DFT results

Calculations on Mo8 P5 (Pm) with rev-vdW-DF2 (remark: not checked against measurements) yield a Δ_fH at T = 298 K, harmonic, referenced to Mo(s) + black P of -0.499 eV per atom.
Calculations on ZrP2 (Pnma) with rev-vdW-DF2 (remark: not checked against measurements) yield a Δ_fH at T = 298 K, harmonic, referenced to Zr(s) + black P of -1.052 eV per atom.
With optB88-vdW//rev-vdW-DF2, we obtain for B3 Ru2 (P63/mmc) (remark: not checked against measurements) an enthalpy of formation at 298 K (harmonic approximation) of -0.302 eV per atom.
Calculations on P3 V5 (P63/mcm) with RPBE//rev-vdW-DF2 (remark: not checked against measurements) yield a Δ_fH at T = 298 K, harmonic, referenced to V(s) + black P of -0.779 eV per atom.
With optB88-vdW//rev-vdW-DF2, we obtain for B1 Ta2 (I4/mcm) (remark: not checked against measurements; has imaginary modes) an enthalpy of formation at 298 K (harmonic approximation) of -0.506 eV per atom.
With r2SCAN+rVV10//rev-vdW-DF2, we obtain for Si5 V6 (Ibam) an enthalpy of formation at 298 K (harmonic approximation) of -0.587 eV per atom.
With rev-vdW-DF2, we obtain for Nb5 P3 (Pnma) (remark: not checked against measurements) a Δ_fH at T = 298 K, harmonic, referenced to Nb(s) + black P of -0.911 eV per atom.
Calculations on rutile-type ZnF2 with rev-vdW-DF2 (remark: not checked against measurements) yield a heat of formation at 298 K from solid zinc and F2 gas at 1 bar, with harmonic phonons of -2.385 eV per atom.
With optB88-vdW//rev-vdW-DF2, we obtain for Al3 Hf2 (Fdd2) an enthalpy of formation at 298 K (harmonic approximation) of -0.422 eV per atom.
With r2SCAN+rVV10//rev-vdW-DF2, we obtain for Al2 Hf3 (P42/mnm) an enthalpy of formation at 298 K (harmonic approximation) of -0.378 eV per atom.
Calculations on D022 Al3Ta with rev-vdW-DF2 yield an enthalpy of formation at 298 K (harmonic approximation) of -0.312 eV per atom.
With r2SCAN+rVV10//rev-vdW-DF2, we obtain for ScB12 (Fm-3m) (remark: not checked against measurements; counts from a magnetic state of an element, which rev-vdW-DF2 finds nonmagnetic) an enthalpy of formation at 298 K (harmonic approximation) of -0.235 eV per atom.